crystal, symmetry, system, theory, remark, calculated band gap [eV]
Sn2P2Te5, P-3m1, on the lattice of Ge2P2Te5, sX-LDA, -, 0.00
magnesium cadmium lead antimonide MgCdPb2Sb4, "I-4, tetragonal", -, PBEsol, -, 0.00
AgGa4AlSe8, P-42m, -, PBEsol, -, 0.47
sodium calcium aluminum sulfide NaCa2AlS4, "I-42m, tetragonal", -, HSE06, doubtful: it relaxed to a cell whose proportions differ from the given one's by over 8%, 4.27
ZrTi2Ni3Si3, P3m1, -1.5% biaxial strain in the (0001) plane, HSE06, -, 0.93
Hf2CuNi, Amm2, -, HSE12s, -, 0.00
Cs2ZrBr3Cl3, P1, -, DD-RSH-CAM, -, 5.79
rubidium niobium selenide RbNbSe3, "Cmc21, orthorhombic", "biaxial ε∥ = -1%, (001) plane", HSE06, -, 0.47